First-principles data

Ca4Nb2O9 in P21/c, no. 14, V_{O} center, Wyck. 4e, frac. coords 0.48 0.21 0.22, defect's lowest-energy growth limit by r2SCAN with HSE06 band edges (remark: further charges may be stable) → formation energy with Fermi level in mid gap -1.27 eV
Li2BaSb2 in I4/mmm, no. 139 by r2SCAN+rVV10 shifted to the HSE06 gap → onset of direct absorption at 10 per μm 1.49 eV
NaTlAu2Te2 in P-3m1, no. 164, Mössbauer signal from 197Au nuclei by r2SCAN+rVV10 → quadrupole splitting (Au) 3.65 mm/s, field gradient Vzz (Au) 34.4 ×10²¹ V/m², field gradient's asymmetry (Au) 0.00
NaAgNpBr6 in P-31c, no. 163 by r2SCAN+rVV10 → calculated band gap 1.4 eV
CrNb3(PO4)6 in R3, no. 146, 300 K by r2SCAN+U → lattice thermal conductivity (a) 2.0 W/(m K), lattice thermal conductivity (b) 2.0 W/(m K), lattice thermal conductivity (c) 1.7 W/(m K)
Ca3Pu2TiN6 in Cm, no. 8 by HSE06 → calculated band gap 1.5 eV
Y4TiCo5 in P4/mmm, no. 123 by r2SCAN+SOC → orbital moments (spins along c, Ti) -0.017 μB, orbital moments (spins along a, Ti) -0.023 μB
tetragonal NbAs (001)/cubic CdS (110) interface by r2SCAN+rVV10 (remark: this method failed a lab check: work of separation) → work of separation 0.47 J/m²
Hf2Cu3Au in P4mm, no. 99 by r²SCAN → field gradient Vzz (Au) -3.89 ×10²¹ V/m², field gradient's asymmetry (Au) 0.00, quadrupole coupling size (Au) 51.4 MHz, highest NQR line (Au) 25.7 MHz
BiBr3 (bismuth tribromide) in C2/m, no. 12 by r2SCAN+rVV10 → rms displacement along one axis at 0 K (Bi) 0.041 Å, rms displacement along one axis at 0 K (Br) 0.057 Å
FeNi2PtN in P4/mmm, no. 123 by r2SCAN+SOC → magnetic anisotropy constant -0.76 MJ/m³, magnetic anisotropy energy -0.26 meV per magnetic atom
Cu2InAlSe3S in P1, no. 1 by r²SCAN → rms displacement along one axis at 298 K (Cu) 0.133 Å, rms displacement along one axis at 298 K (In) 0.106 Å, rms displacement along one axis at 298 K (Al) 0.098 Å, rms displacement along one axis at 298 K (Se) 0.099 Å, rms displacement along one axis at 298 K (S) 0.099 Å
Ba2SrO3 in Immm, Ba on Sr's site, in the growth that favours it most by r2SCAN with HSE06 band edges → formation energy with Fermi level at valence band top (charge +1) -0.13 eV, formation energy with Fermi level at valence band top (charge 0) -0.06 eV
Pnnm PtO2(110) on Fm-3m PbSe(100) by r2SCAN+rVV10 with HSE06 band edges (remark: this method missed its lab check) → conduction offset (film less substrate) 0.73 eV
matlockite-type PbBrF (001)/cubic HfPdSn (100) heterojunction by r2SCAN+rVV10 with HSE06 band edges (remark: this method missed its lab check) → conduction offset (film less substrate) -0.25 eV
Co14NiGe in Amm2, no. 38 by r2SCAN+SOC → orbital moments (spins along b, Ni) 0.033 μB
CuMnIrS4 in Imma, no. 74 by r²SCAN → field gradient's asymmetry (Cu) 0.26, field gradient's asymmetry (Mn) 0.14
AgOCN (silver isocyanate) in P21/m, no. 11 by r2SCAN+rVV10 → rms displacement along one axis at 298 K (Ag) 0.199 Å, rms displacement along one axis at 298 K (C) 0.168 Å, rms displacement along one axis at 298 K (O) 0.202 Å, rms displacement along one axis at 298 K (N) 0.182 Å
melt-quenched amorphous WTaSi (atomic ratio W:Ta:Si = 68:21:11) by r²SCAN (remark: a learned potential made the glass) → Young's modulus 180.762 GPa
Fm-3m YP(100) on Pn-3m SiC2N4(100) by r2SCAN+rVV10 → interface dipole -0.97 eV
Cr2Ni5Rh2 in C2/m, no. 12 by r2SCAN+SOC → magnetic anisotropy constant 0.79 MJ/m³, magnetic anisotropy energy 0.26 meV per magnetic atom
Sr2Ir2Si2B in C2/m, no. 12 by r²SCAN → field gradient Vzz (Ir) 6.43 ×10²¹ V/m², field gradient's asymmetry (Ir) 0.19
BaTaF7 in Pa-3, no. 205, Ti_{Ta} center by DD-RSH-CAM → transition level below conduction band (-1/-2) 2.67 eV
Ti3GeO8 in C222, no. 21, V_{Ge} center by HSE06 (remark: further charges may be stable) → transition level above valence band (+2/+1) 0.65 eV, transition level below conduction band (+2/+1) 3.32 eV
vertical GaTe/PbI2 heterostructure of monolayers by r2SCAN+rVV10 → interface dipole 0.024 eV
CeOI in P4/nmm, no. 129 by HSE06 → calculated least direct gap 3.27 eV
MoMn2B4 in Immm, no. 71 by r2SCAN+SOC → orbital moments (spins along a, Mn) 0.017 μB, orbital moments (spins along b, Mn) 0.020 μB
MnZn6 in Fm-3m, no. 225 by r2SCAN+SOC → magnetic anisotropy constant -0.021 MJ/m³, magnetic anisotropy energy -0.014 meV per magnetic atom
Ca2GeTe3 in Immm by r2SCAN+rVV10 shifted to the HSE06 gap → refractive index at 589 nm 3.42
WPdPt2 in P4/mmm, no. 123 by r²SCAN → field gradient Vzz (Pt) -0.79 ×10²¹ V/m², field gradient's asymmetry (Pt) 0.00
SrSnO3 in Imma, Cl on O's site, site 8g at 0.25 0.04 0.25, in the growth that favours it most by r2SCAN with HSE06 band edges (remark: further charges may be stable; The perfect crystal gains by a distortion that a defect or a carrier set off in another calculation, so it is probably unstable at 0 K, and these numbers are for the undistorted form) → formation energy with Fermi level at valence band top (charge +1) -0.26 eV
AuRhF6 in R-3, no. 148, Mössbauer signal from 197Au nuclei by r²SCAN → quadrupole splitting (Au) -0.22 mm/s, field gradient Vzz (Au) -2.08 ×10²¹ V/m², field gradient's asymmetry (Au) 0.00